ZrO₂ with the monoclinic P21/c structure, Gd acceptors on 6.25% of the cation sublattice, O-site vacancies (1.56%) providing charge compensation, epitaxially strained to the (001) plane of the polar phase at -3% biaxial strain, in its own lowest-energy orientation, single Zr₃₀Gd₂O₆₃ SQS | r2SCAN+rVV10 (remark: the monoclinic phase is strongly distorted) | mean qB(Gd) 2.19 e | mean qB(Zr) 2.67 e | mean qB(O) -1.34 e